## pair of neutral K and Ir atoms in vacuum, lowest state found, E(AB) − E(A) − E(B)
scalar-relativistic r²SCAN results
remark: not checked against measurements; lacks spin-orbit coupling, which matters here
interaction energy (1.6 Å apart): 6.976 eV
interaction energy (1.8 Å apart): 1.995 eV
interaction energy (2 Å apart): -0.116 eV
interaction energy (2.2 Å apart): -1.156 eV

## gaseous Hf(NMe2)3(NEtMe), name: tris(dimethylamido)(ethylmethylamido)hafnium
r²SCAN-D4//ωB97X-D3(BJ) results
remark: not checked against measurements
vertical ionization energy: 6.77 eV
adiabatic ionization energy: 6.56 eV

## near-interface oxygen vacancy in a-SiO<sub>2</sub>/a-InGaZnO<sub>4</sub>, structural model 2, 4.4 Å deep in the a-InGaZnO<sub>4</sub> layer measured from interface 2, bonded to 1 Ga, 1 In and 1 Zn
DFT-HSE06 results
remark: one site in one model; the defect moves or rebonds away from this site
net spin moment (charge state +2): 0.00 μB
shortest distance across the vacancy, Ga-Zn (charge state +2): 2.90 Å

## Si–H bond scission by HF(aq) in the Si(GeH<sub>3</sub>)F<sub>2</sub>–H cluster model of SiGe, 1 M etchant, 3 more waters treated explicitly, associative channel
ωB97M-V/SMD//B3LYP-D4 results
remark: this method missed its lab check; the change with temperature is unreliable
Gibbs energy barrier at 80 °C (largest rise from the reactants or any minimum reached first): 64.8 kJ/mol
log10 of the Eyring rate per bond in s⁻¹ (80 °C, 1 mol/L of etchant): 3.3

## A15 trimolybdenum silicide in Pm-3n, cubic, single-crystalline, (110) top surface, I ∥ [001], specularity parameter p = 0 at all surfaces
r²SCAN + a Boltzmann size-effect model results
remark: not checked against measurements; its bulk resistivity comes from a calculation that missed its lab check
thin-film resistivity at 295 K (5 nm thick): 22.5 μΩ cm
thin-film resistivity at 295 K (10 nm thick): 17.8 μΩ cm
thin-film resistivity at 295 K (20 nm thick): 15.3 μΩ cm

## dissociative (e,2e) ionization of gas-phase ZnH(SH) to SH⁺ and neutral ZnH
ωB97M-V//ωB97X-D3(BJ) results
remark: not checked against measurements
thermochemical threshold energy at 0 K: 14.07 eV

## amorphous InGaZnO4 of low density (5.53 g/cm³), Ga atom (bonded to 4 O; 2.92 Å from the defect) at an O vacancy holding one H (charge +1; as H on metal; the missing O was bonded to 2 In and 1 Ga; nearest metals In at 2.0 Å, In at 2.2 Å, Ga at 2.9 Å, Ga at 3.1 Å and Zn at 3.2 Å)
HSE06 on r²SCAN geometries results
remark: such values missed their lab check; a learned potential made the glass; the sign means little, as η is near 1
quadrupole coupling C_Q of ⁷¹Ga: -13.6 MHz

## aqueous cleavage of the Si-O bond of SiH3-OSiH3 (a cluster model of hydrogen silsesquioxane) by water (helped by H3PO4), 3 additional explicit water molecules, 1 M etchant, direct pathway without adduct formation
ωB97M-V/SMD//B3LYP-D4 results
remark: this method missed its lab check
electronic energy of the reactant complex relative to the separated reactants: -26.2 kJ/mol
electronic energy of the transition state relative to the separated reactants (Si-O forms, Si-O breaks and 3 H transfers): 26.0 kJ/mol
electronic energy of the product complex relative to the separated reactants: -16.5 kJ/mol

## β-Si<sub>3</sub>N<sub>4</sub>(0001) with 6.0 NH<sub>2</sub>/nm² and 6.0 NH/nm², band of the bend of NH bonded to two Si (the 3rd highest in wavenumber of 3 such; one mode per cell) at the reacting site after the step N-H* + SiMe3Cl → N-SiMe2Cl* + CH4, slab model with a cell area of 1.5 nm²
r²SCAN+rVV10 results
remark: not checked against measurements; the product may have lower forms
infrared intensity (per cell, field normal to the surface): 0.6 km/mol

## charge-compensated Zn-doped tetragonal Hf<sub>0.5</sub>Zr<sub>0.5</sub>O<sub>2</sub> (P42/nmc) with Zn on 9.38% of cation sites and vacancies on 4.69% of O sites, unstressed, disorder represented by a single Zr<sub>15</sub>Hf<sub>14</sub>Zn<sub>3</sub>O<sub>61</sub> quasirandom cell
r²SCAN+rVV10 results
remark: the tetragonal cell is distorted, and is tetragonal only on average
density: 7.898 g/cm³
effective polar phonon frequency: 281 cm-1

## the reaction 5 Ta((CH3)3CN)(N(CH3)2)3(g) + 29/2 Si2Cl6(g) → Ta5Si3(s) + 5 CH3C(CH2)CH3(g) + 10 CH3NCH2(g) + 26 SiCl2(g) + 10 HCN(g) + 35 HCl(g)
r²SCAN+rVV10//rev-vdW-DF2 results
remark: this method missed its lab check, putting depositions too far uphill
electronic reaction energy: 112.46 eV
reaction free energy with each gas at 1 bar (200 °C): 55.85 eV
reaction free energy with each gas at 1 bar (300 °C): 45.56 eV
reaction free energy with each gas at 1 bar (400 °C): 35.30 eV

## Ru in place of one Si atom 0.4 Å below the Si-terminated TaSi2(10-12) surface
RPBE on rescaled rev-vdW-DF2 geometries results
remark: the same calculation in rev-vdW-DF2 missed its lab check on pure metals
substitution energy (Ru taken from solid Ru, Si returned to solid Si): 1.26 eV
segregation energy (from the like site 4.2 Å deep, negative if this site is favored): -0.30 eV

## gas-phase reaction BiH2(NHMe) → BiH3 + HN=CH2
ωB97M(2)//PBE0-D3(BJ) results
remark: not checked against measurements
activation enthalpy at 298 K (one step): 289.9 kJ/mol

## α-cristobalite SiO<sub>2</sub>(101) with 4.9 single Si-OH groups per nm², reaction O-SiCl3* + H → O-SiCl2* + HCl (ligand's removal by a hydrogen atom; following O-H* + SiCl4 → O-SiCl3* + HCl; the grafted Si is bonded to one O of the surface), 1.63 nm² simulation cell
ωB97M-V//r²SCAN+rVV10 results
remark: not checked against measurements
adsorption energy before reaction (negative if bound): 0.01 eV
reaction energy (from the separated reactants to the separated products): 0.40 eV
reaction energy (from the separated reactants to the adsorbed products, before desorption): 0.10 eV
desorption energy of the gaseous product: 0.31 eV

## In-Ga-Zn oxide (amorphous, 2:3:1 metal atomic ratio), Ga atom (neighbours O at 1.84, 1.90 and 1.91 Å; H at 1.53 Å; nearest metal Ga at 2.87 Å; 1.53 Å from the defect) at an O vacancy holding one H (charge -1; as H on metal; the missing O was bonded to 1 In, 2 Ga and 1 Zn; nearest metals Zn at 1.5 Å, Ga at 1.8 Å, Ga at 2.1 Å, Zn at 2.6 Å and In at 3.6 Å)
DFT-r2SCAN results
remark: such values missed their lab check; a learned potential made the glass; metals trap two of the electrons, and in HSE06 such forms are almost never as stable as charge +1
quadrupole coupling C_Q of ⁷¹Ga: -37.6 MHz
field-gradient asymmetry η: 0.80

## non-polar orthorhombic (Pbcn) HfO2 with Zr on 50% of the cation sites, with the dopants filling adjacent cation planes in turn, normal to the polar phase's a axis, no external stress, supercell composition Hf<sub>16</sub>Zr<sub>16</sub>O<sub>64</sub>
DFT-r2SCAN results
shortest edge of the pseudocubic cell: 4.945 Å
middle edge of the pseudocubic cell: 5.228 Å
longest edge of the pseudocubic cell: 5.735 Å

## a-Ta<sub>2</sub>O<sub>5</sub> slab with 4.7 surface OH per nm², bis(ethylcyclopentadienyl)ruthenium adsorbed on a full inhibitor layer of (dimethylamino)trimethylsilane (bound by SiMe3(NMe2) + H* → SiC3H9* + C2H7N; 3.9 per nm²), 1.27 nm² periodic slab model
r²SCAN+rVV10 results
remark: not checked against measurements; crowded by its periodic images; one patch of a glass that a learned potential made; the slab has a lower form
molecular adsorption energy (negative if bound): -0.78 eV

## pair of neutral Al and Ta atoms in vacuum, lowest state found, E(AB) − E(A) − E(B)
scalar-relativistic MP2 results
remark: not checked against measurements; lacks spin-orbit coupling, which matters here
interaction energy (1.5 Å apart): 13.40 eV
interaction energy (1.6 Å apart): 8.701 eV
interaction energy (1.8 Å apart): 3.232 eV
interaction energy (2.2 Å apart): -1.038 eV
interaction energy (2.4 Å apart): -1.520 eV

## bare Mo(110), reaction MoCl5 → MoCl4* + Cl* at a full inhibitor layer of butyl(dimethylamino)dimethylsilane (bound by SiMe2(nBu)(NMe2) → SiC8H20N* + ½ H2; 2.0 per nm²), 1.54 nm² cell, gas at 10 Pa
transition-state theory on rev-vdW-DF2//r²SCAN+rVV10 results
remark: not checked against measurements; an upper limit; other bonds change too; the adsorbed precursor is ionized, so this holds only at about one per cell; the inhibitors move aside, over an unknown barrier; with estimated vibrations
log10 of the net rate per site in s⁻¹, ignoring competing reactions (250 °C): 4.1
log10 of the net rate per site in s⁻¹, ignoring competing reactions (400 °C): 4.1
log10 of the net rate per site in s⁻¹, ignoring competing reactions (550 °C): 4.0

## CaF2 in Fm-3m, H migration by the interstitial mechanism, path: the lowest for long-range travel, charge -1
DFT-HSE06 results
remark: not checked against measurements
migration barrier: 0.54 eV

## p(2×2) asymmetric-dimer reconstruction of clean Si(100), C atom (bonded to H and 2 C, and to Si of the surface; one of 2 alike) of intact adsorbed pyrrole, at a coverage of 0.85/nm²
HSE06 ΔSCF on r²SCAN+rVV10 geometries results
core-level C 1s binding energy (from the vacuum level of the adsorbate-free surface, calibrated to one measured line): 289.13 eV

## HfO2 in Pca21, K on Hf's site
DD-RSH-CAM results
remark: a charge may not be stable
transition level above valence band (-1/-2): 2.35 eV
transition level below conduction band (-1/-2): 4.75 eV
transition level above valence band (-2/-3): 2.42 eV
transition level below conduction band (-2/-3): 4.68 eV

## ferroelectric Pca21-phase ZrO<sub>2</sub> with uncompensated V_O (6.25% of O sites), cell and ions relaxed to zero stress, Zr<sub>32</sub>O<sub>60</sub> cell, single-domain state, 1 along the long axis, 3 along P measured from the fluorite phase
DFT-HSE06 results
remark: not checked against measurements
piezoelectric constant d33: -4.8 pm/V
piezoelectric constant d31: -2.3 pm/V
piezoelectric constant d32: -2.0 pm/V
piezoelectric constant d15: -2.8 pm/V
piezoelectric constant d24: 7.1 pm/V
piezoelectric constant d33,f of a clamped film (along c): -6.25 pm/V

## TiSi<sub>2</sub>(131) surface step SiF<sub>2</sub>I(ad) → SiFI(ad) + F(ad) (Strukturbericht C54, Si/Ti-terminated, cell edges a < b < c)
harmonic transition-state theory on rev-vdW-DF2 results
remark: this method missed its lab check on barriers
log10 of the forward rate constant in s⁻¹ (200 °C): 5.8
log10 of the forward rate constant in s⁻¹ (300 °C): 7.0
log10 of the forward rate constant in s⁻¹ (400 °C): 7.8
log10 of the backward rate constant in s⁻¹ (300 °C, per site at unit coverages): 2.2